SiSn in P6̄m2, +2.25% biaxial strain in the (0001) plane, other dimensions held / GFN1-xTB (tight binding) / E_strain 13.00 meV per atom / ⟨σ∥⟩ (tension positive) 3.161 GPa
wurtzite ZnO in P63mc, +1.6% biaxial strain in the (0001) plane, other dimensions held / PET-MAD-S 1.6 (machine-learned potential) / E_strain 6.163 meV per atom / ⟨σ∥⟩ (tension positive) 5.076 GPa